* Sr6CuC2N7 (P21/c), p-type conduction: HSE06 + SOC (remark: The holes are so heavy that they may hop rather than move in bands, which the calculation assumes) S at carrier concentration 1e+18 cm⁻³ and T = 300 K 765 μV/K, S at carrier concentration 1e+19 cm⁻³ and T = 300 K 566 μV/K, S at carrier concentration 1e+20 cm⁻³ and T = 300 K 368 μV/K, S at carrier concentration 1e+21 cm⁻³ and T = 300 K 166 μV/K
* InMg2AgTe4 (I-42m), p-type conduction: r2SCAN + SOC S at carrier concentration 1e+18 cm⁻³ and T = 300 K 512 μV/K, S at carrier concentration 1e+19 cm⁻³ and T = 300 K 316 μV/K, S at carrier concentration 1e+20 cm⁻³ and T = 300 K 140 μV/K, S at carrier concentration 1e+21 cm⁻³ and T = 300 K 42 μV/K